{"compound": "SbSe2", "space_group": "P-3m1, #164", "method": "PET-OMAD-S (machine-learned potential)", "remark": "doubtful: it includes the strain energy of another functional's geometry", "formation energy [eV per atom]": -0.16}
{"compound": "Ni7Mg", "space_group": "Fm-3m", "method": "PBEsol+SOC", "density of states within about 0.2 eV of the Fermi level [states/eV per atom]": 1.252, "largest spin moment on one atom [μB]": 0.437, "largest orbital moment on one atom, in size [μB]": 0.034}
{"compound": "Ti6ZnGa", "space_group": "Pm-3, #200", "system": "(001) biaxial strain, ε = +4.5%", "method": "SOGGA", "volume [Å³ per atom]": 16.5}
{"compound": "SnZn4S3Se2", "space_group": "Imm2, #44", "method": "vdW-DF2", "remark": "doubtful: it includes the strain energy of another functional's geometry", "formation energy [eV per atom]": -0.70}
{"compound": "Zn4SSe3", "space_group": "Pm", "method": "HSE06", "density [g/cm³]": 4.933, "mean distance to the nearest neighbour [Å]": 2.410}
{"compound": "In4SnSb2Se", "space_group": "Ama2, #40", "method": "TPSSh", "remark": "doubtful: it includes the strain energy of another functional's geometry", "energy relative to the I-42m order [meV/atom]": 8.591}
{"compound": "NiNbGe2", "space_group": "P4/nmm", "system": "no spin", "method": "PBEsol", "remark": "doubtful: the average over energy may be far from the value at the Fermi level itself, and can even change the other way", "density of states within about 0.4 eV of the Fermi level [states/eV per atom]": 0.612}
{"compound": "Fe2CoGe", "space_group": "P4/mmm, #123", "method": "PBEsol", "formation energy [eV per atom]": -0.14}
{"compound": "KNiO6I", "space_group": "P312, #149", "system": "under uniaxial strain of +2.4% in the [0001] direction, other dimensions fixed", "method": "PBEsol", "remark": "doubtful", "hole mass (harmonic mean over directions) [m_e]": 4.482}
{"compound": "HgGa2SSe3", "space_group": "P1", "method": "TASK", "calculated band gap [eV]": 2.20}
{"compound": "Mo3B4", "space_group": "Immm", "method": "WC", "density of states within about 0.2 eV of the Fermi level [states/eV per atom]": 0.444}
{"compound": "Sn6CuTe2", "space_group": "P-62m, #189", "method": "HSE06", "density of states within about 0.2 eV of the Fermi level [states/eV per atom]": 0.423}